Calculated properties

HSE06 predicts that ZnCN2 (I-42d) has a computed minimum direct energy gap of 5.24 eV, a mass density of 3.26 g cm⁻³ and an E_hull (compound itself excluded from the hull) of -85 meV/atom.

r2SCAN+rVV10 gives Y4Ir7Ge6 (Im-3m) a computed bandgap energy of 0.00 eV.